Computed values

[DFT-PBEsol] PtPb2 (space group Fm-3m): volume = 25.2 Å³/atom
[BLYP] L11 PtPd (space group R-3m): volume = 16.5 Å³/atom
[M06-HF] trilithium antimonide (space group Pm-3n): calculated electronic band gap = 5.14 eV [observed: Li3Sb (hexagonal, P63/mmc): band gap 1.0 eV (n-type)]
[PET-OMat-S (machine-learned potential)] In3PSb2 (space group Imm2): G_VRH = 22.13 GPa, isotropic Young's modulus in the Voigt–Reuss–Hill (VRH) scheme = 56.76 GPa, νH = 0.282, empirical-model Hv = 3.342 GPa, polycrystalline longitudinal sound velocity = 3.741 km/s, shear sound speed (polycrystalline) = 2.060 km/s
[mBEEF] CuGaAl (space group F-43m): volume = 15.6 Å³/atom
[DFT-PBEsol] HgSc2Se2Te2 (space group C2): softest optical mode frequency at q = 0 (negative if unstable) = 22.55 1/cm
[PET-OMat-S (machine-learned potential)] YScAg4 (space group C2/m): E_form = -0.32 eV per atom
[DFT-r2SCAN] Li2AlIrO4 (space group P2/m), -1% biaxial strain in the (100) plane: energy relative to the unstrained structure = 2.403 meV/atom, mean in-plane stress (negative in compression) = -4.351 GPa